Computed values

Compound  Space group  Theory  Result
EuCl2·2H2O  C2/c, no. 15  r²SCAN+rVV10  nearest neighbours (O–H) 0.98 Å; nearest neighbours (H–Cl) 2.07 Å; nearest neighbours (Eu–O) 2.64 Å
BaMnP2O7  P-1  r²SCAN+U  nearest neighbours (P–O) 1.49 Å; nearest neighbours (Mn–O) 2.09 Å; nearest neighbours (Ba–O) 2.70 Å
YBiO4  C2/c  r2SCAN  nearest neighbours (Bi–O) 2.03 Å; nearest neighbours (Y–O) 2.28 Å
Tl3Pm2ErTe6  C2/m, no. 12  r²SCAN+rVV10  nearest neighbours (Er–Te) 3.07 Å; nearest neighbours (Pm–Te) 3.15 Å; nearest neighbours (Tl–Te) 3.42 Å
Bi2NiF8  C2/m, no. 12  r²SCAN+U+rVV10  nearest neighbours (Ni–F) 1.99 Å; nearest neighbours (Bi–F) 2.23 Å
Zr3TeCl7  P3m1  r²SCAN+rVV10  nearest neighbours (Zr–Cl) 2.54 Å; nearest neighbours (Zr–Te) 2.82 Å
Th3P4-type La3Se4  -  r²SCAN+rVV10  nearest neighbours (La–Se) 3.06 Å
orthorhombic Y2TiO5  Pnma, no. 62  r2SCAN  nearest neighbours (Ti–O) 1.77 Å; nearest neighbours (Y–O) 2.27 Å
K3Cu2F7  I4/mmm  r2SCAN  nearest neighbours (Cu–F) 1.93 Å; nearest neighbours (K–F) 2.62 Å
C5H4N2O7U  P2_1/c, no. 14  r²SCAN+rVV10  nearest neighbours (O–H) 0.98 Å; nearest neighbours (N–H) 1.03 Å; nearest neighbours (C–H) 1.08 Å; nearest neighbours (C–O) 1.25 Å; nearest neighbours (N–N) 1.32 Å; nearest neighbours (C–N) 1.34 Å
ZnFeSnO4  Imma, no. 74  r2SCAN  nearest neighbours (Zn–O) 1.99 Å; nearest neighbours (Sn–O) 2.05 Å; nearest neighbours (Fe–O) 2.10 Å
altaite (lead monotelluride)  -  r²SCAN+rVV10  nearest neighbours (Pb–Te) 3.25 Å
BeZnGe2As4  I-4, no. 82  r2SCAN  nearest neighbours (Be–As) 2.28 Å; nearest neighbours (Ge–As) 2.43 Å; nearest neighbours (Zn–As) 2.43 Å
Tl2SrGeO4  Pmn21  r²SCAN+rVV10  nearest neighbours (Ge–O) 1.75 Å; nearest neighbours (Sr–O) 2.38 Å; nearest neighbours (Tl–O) 2.39 Å
Ba2Cu3O4Cl2  I4/mmm, no. 139  r2SCAN  nearest neighbours (Cu–O) 1.92 Å; nearest neighbours (Ba–O) 2.77 Å; nearest neighbours (Ba–Cl) 3.17 Å
ZrCr5P3  P21/m  r2SCAN  nearest neighbours (Cr–P) 2.29 Å; nearest neighbours (Zr–P) 2.77 Å
aluminium trifluoride  Cmcm, no. 63  r2SCAN  nearest neighbours (Al–F) 1.80 Å
V9O17  P-1  r2SCAN  nearest neighbours (V–O) 1.73 Å
alpha-oxovanadium(IV) sulfate  P4/n, no. 85  r²SCAN+U+rVV10  nearest neighbours (S–O) 1.48 Å; nearest neighbours (V–O) 1.60 Å
Mg3ZnO4  P-43m, no. 215  r2SCAN  nearest neighbours (Mg–O) 1.97 Å; nearest neighbours (Zn–O) 1.99 Å
LiEr3Hg2  Cmmm, no. 65  r2SCAN  nearest neighbours (Er–Hg) 3.03 Å; nearest neighbours (Li–Er) 3.13 Å
LaSnO  P4/nmm, no. 129  r2SCAN  nearest neighbours (La–O) 2.37 Å; nearest neighbours (Sn–Sn) 3.12 Å
NaCl-type stannous selenide  -  r²SCAN+rVV10  nearest neighbours (Sn–Se) 2.99 Å
Ti4ZnN2  Cmcm  r2SCAN  nearest neighbours (Ti–N) 2.06 Å; nearest neighbours (Ti–Zn) 2.54 Å
La7GdO12  I212121  r2SCAN  nearest neighbours (Gd–O) 2.31 Å; nearest neighbours (La–O) 2.40 Å
Cd4TeSe2S  I-42m  r²SCAN+rVV10  nearest neighbours (Cd–S) 2.54 Å; nearest neighbours (Cd–Se) 2.65 Å; nearest neighbours (Cd–Te) 2.80 Å
YTe2S  Cmcm, no. 63  r²SCAN+rVV10  nearest neighbours (Y–S) 2.69 Å; nearest neighbours (Te–Te) 2.97 Å
LuGG garnet  -  r2SCAN  nearest neighbours (Ga–O) 1.84 Å; nearest neighbours (Lu–O) 2.31 Å
NiNb4S8  P6_3/mmc, no. 194  r2SCAN  nearest neighbours (Ni–S) 2.42 Å; nearest neighbours (Nb–S) 2.45 Å
wollastonite (monocalcium silicate)  P-1, no. 2  r2SCAN  nearest neighbours (Si–O) 1.59 Å; nearest neighbours (Ca–O) 2.27 Å
CaCoSi  P4/nmm, no. 129  r²SCAN+rVV10  nearest neighbours (Co–Si) 2.26 Å; nearest neighbours (Ca–Si) 2.99 Å
Y3C  Immm  r²SCAN+rVV10  nearest neighbours (Y–C) 2.47 Å